| Crystal | System | Functional | Remark | Result |
|---|---|---|---|---|
| a 4-atom W cluster on bare cubic TaN(100), distorted | lowest form found, unreacted with the surface | RPBE | the same calculation in r2SCAN+rVV10 missed its lab check; rests on an intact structure that is metastable against reacting with the surface; a soft, vacancy-free slab, unlike the real crystal | E_b/n relative to isolated adatoms (positive = attractive) 1.69 eV; reaction energy for cluster(N) → cluster(N−1) + isolated adatom, all adsorbed 2.97 eV; formation energy per atom with respect to bulk metal 2.24 eV; mean adsorption energy per atom relative to free atoms (positive = exothermic) 5.41 eV; E_2 + E_2 − E_N (adsorbed clusters, N the total number of atoms) 3.04 eV |
| W3 adsorbed on CH3-terminated α-cristobalite SiO2(101) (4.9 Si-CH3/nm²) | lowest-lying isomer found, unreacted with the support | rev-vdW-DF2 | the same calculation in r2SCAN+rVV10 missed its lab check; rests on an intact structure that is metastable against reacting with the surface | E_b/n relative to isolated adatoms (positive = attractive) 3.56 eV; reaction energy for cluster(N) → cluster(N−1) + isolated adatom, all adsorbed 5.45 eV; formation energy per atom with respect to bulk metal 4.88 eV; mean adsorption energy per atom relative to free atoms (positive = exothermic) 3.86 eV |
| a 2-atom Al cluster on bare Si(100), with buckled dimers (p(2×2)) | lowest form found, unreacted with the surface | r²SCAN+rVV10 | this method missed its lab check | E_b/n relative to isolated adatoms (positive = attractive) 0.65 eV; reaction energy for cluster(N) → cluster(N−1) + isolated adatom, all adsorbed 1.30 eV; formation energy per atom with respect to bulk metal -0.19 eV; mean adsorption energy per atom relative to free atoms (positive = exothermic) 3.93 eV |
| Nb_4 cluster supported on a WSe2 monolayer | lowest-lying isomer found, unreacted with the support | rev-vdW-DF2 | the same calculation in r2SCAN+rVV10 missed its lab check | E_b/n relative to isolated adatoms (positive = attractive) 2.45 eV; reaction energy for cluster(N) → cluster(N−1) + isolated adatom, all adsorbed 3.48 eV; formation energy per atom with respect to bulk metal 2.90 eV; E_2 + E_2 − E_N (adsorbed clusters, N the total number of atoms) 4.32 eV |
| Al_6 cluster on the clean TiN(100) surface | lowest-lying isomer found, unreacted with the support | r²SCAN+rVV10 | this method missed its lab check | E_b/n relative to isolated adatoms (positive = attractive) 0.62 eV; formation energy per atom with respect to bulk metal 0.28 eV; mean adsorption energy per atom relative to free atoms (positive = exothermic) 3.46 eV; E_4 + E_2 − E_N (adsorbed clusters, N the total number of atoms) 0.50 eV; E_3 + E_3 − E_N (adsorbed clusters, N the total number of atoms) 0.99 eV |
| Ir_6 cluster on the clean AlN(10-10) surface | lowest-lying isomer found, unreacted with the support | r²SCAN+rVV10 | this method missed its lab check; a larger cell may hold a lower, longer shape; the flat form isn't level | E_b/n relative to isolated adatoms (positive = attractive) 1.83 eV; reaction energy for cluster(N) → cluster(N−1) + isolated adatom, all adsorbed 2.81 eV; formation energy per atom with respect to bulk metal 1.91 eV; mean adsorption energy per atom relative to free atoms (positive = exothermic) 5.67 eV; E_4 + E_2 − E_N (adsorbed clusters, N the total number of atoms) 2.78 eV; E_3 + E_3 − E_N (adsorbed clusters, N the total number of atoms) 2.41 eV |
| Ni_4 cluster supported on a MoS2 monolayer | lowest-lying isomer found, unreacted with the support | r²SCAN+rVV10 | this method missed its lab check | E_b/n relative to isolated adatoms (positive = attractive) 0.10 eV; reaction energy for cluster(N) → cluster(N−1) + isolated adatom, all adsorbed 0.13 eV; formation energy per atom with respect to bulk metal 1.48 eV; mean adsorption energy per atom relative to free atoms (positive = exothermic) 3.37 eV; E_2 + E_2 − E_N (adsorbed clusters, N the total number of atoms) 0.27 eV |
| a 3-atom Co cluster on Ag(111) | lowest form found, unreacted with the surface | RPBE | the same calculation in r2SCAN+rVV10 missed its lab check | E_b/n relative to isolated adatoms (positive = attractive) 0.64 eV; reaction energy for cluster(N) → cluster(N−1) + isolated adatom, all adsorbed 1.22 eV; formation energy per atom with respect to bulk metal 1.84 eV; mean adsorption energy per atom relative to free atoms (positive = exothermic) 2.51 eV |